Computed values

[r²SCAN+rVV10] rhombohedral Ba10N5AtBr4 [R-3m]: Br 4p PDOS per atom integrated over occupied states = 5.7, centre of gravity of the occupied Br 4p states with respect to the top of the valence band = -4.20 eV
[r²SCAN+rVV10] Rb2Hg3Sn2S8 [P21/c]: Sn 5p PDOS per atom integrated over occupied states = 2.0, S 3p PDOS per atom integrated over occupied states = 4.8, centre of gravity of the occupied S 3p states with respect to the top of the valence band = -1.75 eV